First-principles data

1. La<sub>5</sub>Pb<sub>3</sub>Br (space group P6<sub>3</sub>/mcm, #193): hybrid DFT (HSE06) theoretical E<sub>g</sub> 0.00 eV
2. Rb2AuInI6 (space group P4/mmm), on the lattice of Cs2AuInI6: DFT-LDA DOS within ~0.2 eV of E<sub>F</sub> 0.119 states/eV per atom
3. CaHf<sub>2</sub>W<sub>2</sub>S<sub>6</sub> (space group P4/mmm, #123), with the lattice vectors of BaHf<sub>2</sub>W<sub>2</sub>S<sub>6</sub>: DFT (PBEsol) DOS within ~0.4 eV of E<sub>F</sub> 0.308 states/eV per atom
4. MgTiO<sub>3</sub> (space group P4mm, #99): DFT (PBEsol) enthalpy of formation -2.83 eV atom⁻¹ [experimental value: MgTiO3 (R-3): formation enthalpy = -1571.8 kJ/mol (298 K)]
5. hexagonal Ge2Sb2Te5 (space group P-3m1), -1% uniaxial strain along [11-20]: rev-vdW-DF2 elastic strain energy 0.616 meV atom⁻¹, uniaxial stress σ (positive in tension) -0.653 GPa
6. ScAuGa (space group P6<sub>3</sub>mc, #186), +0.8% (0001) biaxial strain: PET-MAD-S 1.6 (machine-learned potential) atomic volume 18.5 A^3/atom
7. NbZrO<sub>4</sub> (space group P-4m2, #115), -1.2% (001) biaxial strain: DFT (PBE) atomic volume 11.0 A^3/atom
8. TaVS<sub>5</sub> (space group Pm, #6): DFT (PBEsol) S-site bond distance averaged over the first neighbor shell 2.378 Å